crystal; symmetry; case; method; remark; result
tetragonal GaNaGeO4; I-4; substitutional Cd on the Ga site (Cd(Ga)), 1-in-5 replacement; PBEsol; -; energy of substitution 4.52 eV
Al2NiPt; -; (110) thin film, thickness ≈ 8 Å, Ti substituted for the outermost Al; HSEsol; doubtful; mean density of states in a window of roughly ±0.2 eV centred on E_F 0.378 states/eV per atom